Computed values

Q: What does HSE06 + one-dimensional multiphonon theory give for the O_{N}-V_{N} associate in beta-Si3N4 (on N bonded to 3 Si at 1.73 Å on average and N bonded to 3 Si at 1.74 Å on average, magnetization 0 μB per cell at charge +2 and 1 μB per cell at charge +1, not the lowest-energy form at charge +1) (remark: one charge is never the lowest (negative U); the pair isn't bound at some charges; from an extrapolated curve; other routes probably dominate; such values missed their lab check badly, and real capture can be far faster)?
A: The direct NMP electron capture cross section, 300 K, charge state +2 is 4e-21 cm², the direct NMP electron capture cross section, 150 K, charge state +2 is 2.7e-21 cm², the direct NMP electron capture cross section, 450 K, charge state +2 is 1.1e-20 cm², the electron trapping coefficient at 300 K via direct multiphonon emission, trap charge state +2 prior to capture is 5.6e-14 cm³/s and the thermal activation energy of σn near 300 K, electron capture at q = +2 is 0.04 eV.

Task: estimate the r2SCAN result for the B_{Si}-C_{Si} associate in zinc blende SiC (3C polytype, charge +1, Cs symmetry, local vibrational mode: the 2nd highest of 6, mostly of atoms other than the defect's C and B, in a phonon gap) (remark: its lab check passed, but had no case like this; the structure may be metastable in r2SCAN).
Answer: Δω_harm (¹²C→¹³C at defect C) -1.0 cm^-1

Task: estimate the TASK result for an H interstitial near the Al2SiO5/GaN(0001) interface (3.3 Å inside the amorphous Al2SiO5 from interface 2, where it meets the N face (000-1) of GaN, charge +1 geometry bonded to 1 O, charge -1 geometry bonded to 2 Al) (remark: one site in one model; includes a wider rearrangement of the stack; not converged with the cell's size; the same calculation in HSE06 missed its lab check).
Answer: trap energy ET − EV for the +1/-1 transition, with respect to the GaN valence band 2.34 eV

Q: What does optB88-vdW//rev-vdW-DF2 give for the reaction CNH* → CN* + H* on Al/Cu-terminated η2-CuAl(001) (axes b < c < a) (remark: the same calculation in rev-vdW-DF2 missed its lab check)?
A: The energy barrier for the surface reaction from the adsorbed initial state is 0.81 eV.

Task: estimate the r2SCAN-D4/SMD//B3LYP-D4 result for the aqueous cleavage of the W-O bond of WO2(OH)-OWO2OH (a cluster model of WO3) by NH3 (3 further explicit waters, etchant at 1 mol/L, a path on which the metal first binds the new group) (remark: this method missed its lab check; includes the metal's uptake of water; the metal may hold too few waters; forms with a further bridge, which can be much lower, were left out).
Answer: Gibbs free energy of the reactant complex relative to the separated reactants at 25 °C -81.5 kJ mol⁻¹, G(TS1) − G(separated reactants) for W–N formation at 25 °C -19.2 kJ mol⁻¹ and G_rel(TS2) at 25 °C (W–O bond rupture, isolated reactants = 0) -25.7 kJ mol⁻¹

Task: estimate the r2SCAN+rVV10 result for EtSH adsorbed on fluorinated bixbyite In2O3(111), with 10.1 F per nm² (coverage 0.56 × 10¹⁴ cm⁻², molecular state) (remark: one of several forms of this termination).
Answer: Bader charge on the adsorbate (net, positive for electron loss) 0.23 e and ΔE_vac on adsorption -0.58 eV

Task: estimate the r2SCAN result for V_In near the Al2O3/In-terminated InP(001) interface (interface 1 (Al2O3 on the upper cation-terminated (001) face of InP), 6.5 Å into InP, bonded to 4 P) (remark: one site in one model; a metastable level in HSE06; the defect moves or rebonds away from this site; the same calculation in HSE06 missed its lab check).
Answer: trap energy ET − EV for the -1/-2 transition, with respect to the InP valence band 0.66 eV

Q: What does r2SCAN ΔSCF give for a metal with a share of the trapped electrons at interstitial H (charge -1; with two electrons trapped on metals) in amorphous Ga-Zn-O with Ga:Zn = 2:1 (remark: not checked against measurements; a learned potential made the glass; without the cell's charged background, about 0.2 eV higher per unit of positive charge; some sites may ionize in a larger cell; some sites aren't minima in HSE06; most sites include a lasting rearrangement of the glass)?
A: The Zn 2p BE shift vs. the defect-free film's Zn mean (average of 21 Zn sites) is -0.27 eV, the lowest shift in Zn 2p core-electron binding energy (ΔCEBE) among 21 zinc sites, measured from the zinc mean in the defect-free film is -0.92 eV, the Zn 2p core-level binding energy shift relative to the Zn average in the defect-free film (maximum over 21 sites where the atom is Zn) is 0.34 eV, the mean shift in Zn 2p core-electron binding energy (ΔCEBE) across the 3 sites whose first coordination shell is 2 O, measured from the Zn average in the defect-free film is -0.15 eV and the mean shift in Zn 2p core-electron binding energy (ΔCEBE) across the 18 sites whose first coordination shell is 3 O, measured from the Zn average in the defect-free film is -0.29 eV.

Task: estimate the RPBE result for Ta on Fe's site in bcc Fe (Im-3m) (remark: this method missed its lab check).
Answer: change in defect formation energy at -1.5% volumetric strain under hydrostatic deformation 136 meV, change in defect formation energy at +1.5% volumetric strain under hydrostatic deformation -128 meV, change in defect formation energy at -2% biaxial strain in the (110) plane 232 meV, change in defect formation energy at +2% biaxial strain in the (110) plane -162 meV, formation energy change ΔE_form (uniaxial stress ∥ [100], -1% strain) 28 meV and formation energy change ΔE_form (uniaxial stress ∥ [100], +1% strain) -25 meV

Q: What does rev-vdW-DF2 give for an ordered monolayer of the thiol C6H5F9S (R-SH → RS* + ½ H2, R = 1H,1H,2H,2H-perfluorohexyl) on bare Au(111) (remark: this kind of calculation missed its lab check; without the metal adatoms that real thiolates bind; without the herringbone reconstruction)?
A: The SAM packing density with the lowest energy per adsorbate (2.29 vs 2.75 vs 3.43) is 2.29 molecules/nm².

Task: estimate the r2SCAN result for the Si_{Ga}-V_{As} associate in CuAu-I ordered InGaAs2 (In and Ga in alternate (001) planes (the real alloy is mostly random), charge 0, Cs symmetry, local vibrational mode: the 2nd highest of 3).
Answer: isotopic shift Δν in the harmonic approximation (³⁰Si relative to ²⁸Si at the Si atom of the defect) -6.8 cm^-1

Q: What does r2SCAN+rVV10 give for an unsupported 8-cation-layer HfO2 (201) slab cleaved from the antipolar Pbca phase (reference cell for hkl: 10.0 × 5.2 × 5.0 Å, adsorbate loading per face: 3 H2O per 74 Å²) (remark: not checked against measurements; sensitive to the arrangement of H)?
A: The average Bader charge per cation in cation layer 7 from the higher-E_vac surface is 2.66 e and the average Bader charge per cation in cation layer 8 from the higher-E_vac surface is 2.63 e.

Q: What does PBE0-D3(BJ)/SMD//B3LYP-D4 give for Si-O bond breaking by aqueous NH4⁺ HF2⁻ etchant in the Si(CH3)2(OH)-OSi(OH)3 cluster model of low-k carbon-doped oxide (associative mechanism, 3 additional explicit waters, preformed etchant complex at 1 mol/L) (remark: this method missed its lab check)?
A: The Gibbs free energy of the reactant complex relative to the separated reactants at 25 °C is -1.7 kJ mol⁻¹, the G(TS1) − G(separated reactants) for Si–F formation at 25 °C is 69.2 kJ mol⁻¹, the relative Gibbs energy of the intermediate adduct (25 °C, separated reactants taken as zero) is 60.3 kJ mol⁻¹, the G(TS2) − G(separated reactants) for Si–O bond breaking with H transfer at 25 °C is 64.9 kJ mol⁻¹ and the ΔG of the product complex vs. separated reactants (25 °C) is 9.5 kJ mol⁻¹.

Task: estimate the r2SCAN result for an In atom (bonded to 6 O; to 5 O without the defect; 2.53 Å from the defect) at interstitial H (charge -1; as a hydroxyl; nearest metals In at 2.5 Å, In at 2.7 Å, In at 2.8 Å, In at 3.2 Å and In at 3.3 Å) in amorphous In-Ga-Zn oxide (In:Ga:Zn = 4:1:1) (remark: not checked against measurements; a learned potential made the glass; metals trap two of the electrons, and in HSE06 such forms are almost never as stable as charge +1; includes a lasting rearrangement of the glass; without the cell's charged background, about 0.2 eV higher per unit of positive charge; with the core hole its sign may differ).
Answer: In 1s BE shift (initial state only) vs. mean In BE of the defect-free film 0.07 eV and initial-state In 1s core-level binding energy shift relative to the same atom in the defect-free structure -0.18 eV

Q: What does r2SCAN give for Fe diffusing interstitially in hexagonal GeO2 (path: the lowest for long-range travel along one line, charge +2) (remark: not checked against measurements)?
A: The migration barrier is 0.11 eV.

Task: estimate the HSE06 on r2SCAN geometries result for an O atom (bonded to 2 In and 1 Ga; 2.58 Å from the defect) at interstitial H (charge +1; as a hydroxyl; nearest metals In at 2.6 Å, In at 2.7 Å, In at 2.7 Å, Ga at 2.8 Å and In at 3.0 Å) in amorphous In-Ga-Zn oxide (In:Ga:Zn = 3:2:1) (remark: such values missed their lab check; a learned potential made the glass).
Answer: ¹⁷O C_Q 3.67 MHz

Q: What does ωB97M-V//ωB97X-D3(BJ) give for gaseous ScCl2(py) (name: dichloro(pyridine)scandium) (remark: not checked against measurements; a ground state's spin is unsure)?
A: The adiabatic electron affinity is 1.22 eV.

Task: estimate the PBEsol result for diffusion of the pair of substitutional Cl and a vacancy on Si sites along the coincidence interface of C54 TiSi2(001) with Si-terminated 3C-SiC(111) (surface unit cell ratio 3:7, rotation angle 10.7°, SiC strain 1.6% and 1%, axis convention a < b < c) (remark: the same calculation in r2SCAN missed its lab check; an idealized interface).
Answer: defect segregation energy with respect to bulk TiSi2 (negative = bound) -2.84 eV

Q: What does r2SCAN+rVV10 give for the reaction Zn(CH3)2(g) → ZnCH3* + CH3* (dissociative adsorption; ZnCH3 goes to the Sb atom and CH3 to the In atom) at two bonded surface atoms (bare In and bare Sb) on clean (110) face of InSb (lateral cell area of 1.80 nm²)?
A: The ZPE contribution to the surface reaction barrier Ea, referenced to the adsorbed reactant is 0.00 eV, the zero-point vibrational energy (ZPVE) correction to the TS energy, relative to the separated reactants is 0.02 eV, the change in zero-point energy on adsorption, before reaction is 0.02 eV and the ΔE_ZPE of the product state, referenced to the separated reactants is 0.03 eV.

Q: What does ωB97M-V/SMD//B3LYP-D4 give for the cleavage of the Si–O bond of Si(OH)2F-OH by H3PO4 in the presence of H3O⁺ in water (associative mechanism, 3 additional explicit waters, preformed etchant complex at 1 mol/L) (remark: this method missed its lab check)?
A: The Gibbs free energy of the reactant complex relative to the separated reactants at 25 °C is 21.9 kJ mol⁻¹, the G(TS1) − G(separated reactants) for Si–O formation at 25 °C is 46.4 kJ mol⁻¹, the relative free energy ΔG of the adduct IM1 at 25 °C (separated reactants taken as zero) is 35.1 kJ mol⁻¹, the TS2 free energy referenced to the free reactants (H-transfer step, T = 25 °C) is 48.0 kJ mol⁻¹, the ΔG(separated reactants → adduct Int2) at 25 °C is 34.9 kJ mol⁻¹ and the ΔG(INT3, adduct) vs. separated reactants at 25 °C is 31.6 kJ mol⁻¹.

Task: estimate the rev-vdW-DF2 result for atomic Cl adsorbed on Si-terminated tetragonal WSi2(112) precovered with 12.1 Si per nm² (1.24 nm² cell) (remark: this method missed its lab check on clean surfaces; the surface itself rearranges).
Answer: adsorbate binding energy (negative = attractive) -3.44 eV and ΔΔE_ads vs. clean surface (positive = weaker binding) 0.38 eV

Task: estimate the PBEsol on HSE06 geometries result for the Be_{Al}-Sc_{Al} associate in wurtzite AlN (charge 0, spin 1/2, about C1 symmetry, nucleus: N with 4 Al at 1.89 to 1.90 Å, 2.87 Å from the atom with the most spin).
Answer: ¹⁴N Fermi contact hyperfine constant 2.69 MHz, ¹⁴N dipolar HFCC A_dip (A∥ = A_iso + 2A_dip) 3.06 MHz, ¹⁴N NQCC 0.27 MHz and N↑ − N↓ in the atom's Voronoi cell 0.058 electrons

Q: What does PBEsol give for P-segregated W(001)/TiN(001) coincidence interface (one solute atom per 0.80 nm², with TiN strained -0.2% and -0.2% to fit a 8:9 surface-cell match at 45° rotation) (remark: not checked against measurements; an idealized interface, with no sites tried inside the TiN)?
A: The min E_seg vs. substitutional solute in bulk W (E_seg < 0: segregation favored) is -2.70 eV.

Task: estimate the r2SCAN result for BP (F-43m) at 6.25% Sn occupancy of the B site (2.7×10²¹ Sn atoms per cm³) (regularly spaced neutral dopants, constrained to the pristine r2SCAN cell) (remark: not checked against measurements).
Answer: average linear lattice strain if the cell were allowed to relax 1.960 %, linear lattice dilation per unit dopant density 7.32 Å³ and calculated bandgap variation arising from impurity-induced lattice strain alone 0.081 eV

Task: estimate the PBEsol ΔSCF on r2SCAN+rVV10 geometries result for a Si atom (in Cl4Si2; bonded to 2 Cl and Si, and to O of the surface; Si-Cl 2.04 Å, Si-Si 2.36 Å, Si-surface O 1.60 Å) of reacted Si2Cl6 (split into Cl4Si2 (on O) and 2 × Cl (on Ga)) on bare β-Ga2O3 (010) surface (θ = 0.73 nm⁻²) (remark: its lab check passed, but had no case like this; the surface is metastable, as it has a lower form; other products may be lower).
Answer: BE(Si 2p3/2) relative to E_vac of the surface prior to adsorption (single-line experimental calibration) 107.38 eV

Q: What does RPBE//r2SCAN+rVV10 give for the reaction Cd* + F* + SiI4(g) → CdI* + SiFI3(g) at a top Cd atom (originally bonded to 7 F) on CdF2 (111) (A = 1.50 nm² per surface cell) (remark: not checked against measurements)?
A: The energy change on ligand uptake is -1.33 eV.

Task: estimate the TASK result for V_Si near the interface of HfO2 over SiO2 on Si(110) (6.5 Å into the Si from interface 4, the lower (110) face of Si against SiO2, at a site bonded to 4 Si) (remark: one site in one model; shallow levels aren't counted; a nearby site is lower; a lower state of another sort isn't counted).
Answer: thermodynamically stable charge state with the Fermi level at the Si valence band maximum 0.00 e and stable charge q with the Fermi energy at the bottom of the Si conduction band -2 e

Q: What does HSE06 on r2SCAN geometries give for an In atom (bonded to 6 O; 2.30 Å from the defect) at an O vacancy (charge +2; the missing O was bonded to 1 In and 3 Zn; nearest metals Zn at 2.3 Å, In at 2.3 Å, Zn at 2.6 Å, Zn at 2.7 Å and Zn at 2.7 Å) in amorphous In-Zn-O with In:Zn = 1:3 (remark: such values missed their lab check, which had only other elements; a learned potential made the glass)?
A: The ¹¹⁵In NQCC (C_Q) is 107 MHz.

Task: estimate the r2SCAN-D4//ωB97X-D3(BJ) result for the gas-phase ion-pair formation e⁻ + Ni(allyl)(hfac) → Ni(allyl)⁺ + hfac⁻ + e⁻ (hfac: hexafluoroacetylacetonato) (remark: not checked against measurements).
Answer: thermodynamic threshold energy at 0 K 7.92 eV

Task: estimate the PBE0-D3(BJ)/SMD//B3LYP-D4 result for the Si-C bond-breaking step in wet etching of low-k OSG (modeled by the Si(OSiH3)2(OH)-CH3 cluster) by HF plus H3O⁺ in water (associative mechanism, 3 additional explicit waters, preformed etchant complex at 1 mol/L) (remark: this method missed its lab check).
Answer: Gibbs free energy of the reactant complex relative to the separated reactants at 25 °C 20.0 kJ mol⁻¹, ΔG‡(TS1) relative to separated reactants (Si–F formation + 3 H transfers, 25 °C) 76.1 kJ mol⁻¹, relative Gibbs energy of the intermediate adduct (25 °C, separated reactants taken as zero) 46.4 kJ mol⁻¹, ΔG(TS2) vs. separated reactants (Si–C scission, 2 H transfers, 25 °C) 165.3 kJ mol⁻¹ and ΔG of the product complex vs. separated reactants (25 °C) -76.4 kJ mol⁻¹

Q: What does HSE06 give for the point defect Rh_{Zr} in HfZrO4 (P21, monoclinic) (ordered alloy)?
A: The Rh–O nearest-neighbour bond length for charge +3 is 1.93 Å, the displacement of Rh from the lattice site in charge state +3 is 0.17 Å, the Rh–O nearest-neighbour bond length for charge +2 is 1.82 Å, the displacement of Rh from the lattice site in charge state +2 is 0.36 Å, the Rh–O nearest-neighbour bond length for charge +1 is 1.80 Å and the displacement of Rh from the lattice site in charge state +1 is 0.33 Å.

Task: estimate the r2SCAN+rVV10 result for the band of the antisymmetric N-C stretch of CH3 bonded to N (mixed with the rock of CH3 bonded to N; one mode per cell) at the reacting site before the step SiMe3* → SiMe2* + Me* (earlier: SiMe3(NMe2) dissociates at its bond to NMe2) on clean Ru(0001) (A_cell = 1.0 nm²) (remark: such values missed their lab check in r2SCAN+rVV10).
Answer: band position (harmonic approximation) 1135 cm^-1